DFT results

Task: estimate the RPBE//r2SCAN+rVV10 result for the reaction aniline → NHPh* + H* (by N-H scission) on bare tungsten(110) (1.13 nm² supercell) (remark: not checked against measurements).
Answer: energy of the adsorbed products relative to the separated reactants, with surface annealing -1.57 eV

Q: What does RPBE//rev-vdW-DF2 give for H atom transfer from adsorbed CHCHCC to the Al-terminated Al₃Ta(110) surface, leaving CHCCC* (remark: not checked against measurements)?
A: The ΔE of reaction with adsorbates at infinite separation is 1.43 eV.

Task: estimate the rev-vdW-DF2 result for the reaction Ti(N(CH3)2)2(NH2)* → Ti(N(CH3)2)2(NH)* + H* on N/Ti-terminated TiN(100) (remark: this method puts whole depositions too far uphill).
Answer: ΔE of reaction with adsorbates at infinite separation 0.27 eV

Q: What does RPBE//rev-vdW-DF2 give for the reaction Ni(dmap)2* → Ni(CH3N(CH3)CH2C(CH3)O)(dmap)* + H* on Ni-terminated δ-Ni2Si(100) (axes b < a < c) (dmap: 1-dimethylamino-2-propoxide) (remark: this method puts whole depositions too far uphill)?
A: The ΔE of reaction with adsorbates at infinite separation is -0.24 eV.

Task: estimate the HSE06-D3(BJ)//r2SCAN+rVV10 result for the reaction Si-H* + BuSH → Si-SBu* + H2 (BuSH = butanethiol) on H/4H-SiC(0001) (one H on every first-layer Si) (0.98 nm² supercell) (remark: not checked against measurements; on the hexagonally stacked one of this polytype's two terraces).
Answer: adsorbed-product state energy with respect to the isolated reactants -0.67 eV, overall reaction energy, separated reactants to separated products -0.61 eV and E_des of the gaseous product 0.06 eV

Task: estimate the RPBE//rev-vdW-DF2 result for the reaction CH3C(O)CHCCHC* → CH2C(O)CHCCHC* + H* on Ir(111) (remark: not checked against measurements).
Answer: ΔE of reaction with adsorbates at infinite separation 0.20 eV

Task: estimate the ωB97M-V//r2SCAN+rVV10 result for the reaction NH2* + aniline → NHPh* + NH3 on amorphous Si₂N₂O (1.7 NH₂/nm², 3.4 OH/nm², 3.4 NH/nm²) (1.18 nm² supercell) (remark: not checked against measurements; its edge-sharing tetrahedra may be unusually reactive; one patch of a glass that a learned potential made; the slab has a lower form).
Answer: adsorbed-product state energy with respect to the isolated reactants -0.68 eV, overall reaction energy, separated reactants to separated products -0.28 eV and E_des of the gaseous product 0.40 eV

Task: estimate the optB88-vdW//rev-vdW-DF2 result for CHCHCHCCHCHC(ads) → CCHCHCCHCHC(ads) + H(ads) on the Rh(211) surface (remark: not checked against measurements).
Answer: ΔE of reaction with adsorbates at infinite separation -0.55 eV